Task: estimate the HSE06 (relaxed in HSE06) result for an O vacancy in amorphous InGaZnO4 of low density (4.75 g/cm³) (remark: a learned potential made the glass; not checked against measurements; the RPA puts such levels lower in energy).
Answer: std. dev. of the charge-state transition level ε(+2/0) over sites 0.44 eV, standard deviation over sites of the transition level ε(+2/0), including any exothermic hop at each charge 0.31 eV and σ_sites of the +2/0 transition level, both charges at a single site 0.39 eV

Task: estimate the DFT-LDA result for monoclinic (P21/c) ZrO2 with Y on 12.5% of the cation sites, Ce on 6.25% of the cation sites and compensating vacancies on 3.12% of the O sites (stress-free, one quasi-random Zr26Y4Ce2O62 cell).
Answer: ε_r^S (static, mean) 19.8, minimum principal value of the static relative permittivity tensor at fixed strain 18.0, intermediate principal static κ at fixed strain 19.7 and highest principal static relative permittivity at constant strain 21.9

Q: What does ωB97X-D3(BJ) give for gaseous AlH2(NEtMe)⁺ (doublet, cation of: (ethylmethylamido)dihydridoaluminium)?
A: The aluminum–hydrogen distance (centre to ligand) is 1.562 angstrom, the Al–N distance is 1.934 angstrom, the ∠H–Al–H is 137 deg and the H-Al-N bond angle is 111 deg.

Q: What does r2SCAN with semicore states give for a Ga atom (bonded to 4 O at 1.81 to 1.92 Å) (the higher in coupling of 2 such) in amorphous gallium-zinc oxide (1:2 Ga:Zn) (quenched sample no. 1, free of defects) (remark: such values missed their lab check; a learned potential made the glass)?
A: The ⁷¹Ga quadrupole coupling C_Q (eQV_zz/h) is -19.9 MHz.

Task: estimate the HSE06 on r2SCAN geometries result for an O atom (neighbours Zn at 1.97 Å (which has 4 O), Zn at 2.01 Å (3 O), In at 2.21 Å (5 O), In at 2.27 Å (6 O); 3.26 Å from the defect) at an O vacancy (charge +1; the missing O was bonded to 3 Zn; nearest metals Zn at 1.7 Å, Zn at 1.8 Å, Zn at 2.1 Å, Zn at 2.9 Å and Zn at 3.2 Å) in amorphous In-Zn oxide (In:Zn = 1:2) (remark: a learned potential made the glass; it may ionize in a larger cell; this form is never the stable one in HSE06).
Answer: s-orbital spin population in the atom's PAW sphere 0.006 electrons and p contribution to the atom's net spin in its projector augmented-wave (PAW) sphere 0.040 electrons

Q: What does rev-vdW-DF2 give for Al(N(CH3)2)3Cl on Al/Rh-terminated RhAl(110)?
A: The length of the Al–Cl bond in the adsorbed state is 2.17 angstrom.

Q: What does LAK on r2SCAN geometries give for an O atom (bonded to 2 Ga and 1 Zn; 3.31 Å from the defect) at an O vacancy (charge +2; the missing O was bonded to 3 In and 1 Ga; nearest metals Ga at 1.6 Å, In at 2.1 Å, In at 2.5 Å, In at 2.8 Å and In at 3.3 Å) in amorphous In-Ga-Zn oxide (In:Ga:Zn = 4:1:1) (remark: such values missed their lab check; a learned potential made the glass)?
A: The ¹⁷O NMR quadrupolar coupling parameter C_Q is 4.27 MHz.

Task: estimate the HSE06 on r2SCAN geometries result for an ordered alloy with Ga on 1 of 2 Al sites in AlN (P6_3mc) (wurtzite phase, neutral AlGaN2 cell with P3m1 symmetry, Ga ordered in complete (0001) layers, under uniaxial tensile stress along [0001]) (remark: on a coarse k-mesh that may miss the band edges).
Answer: band gap at the r2SCAN peak stress (highest occupied to lowest unoccupied level, zero if the solute adds carriers) 2.38 eV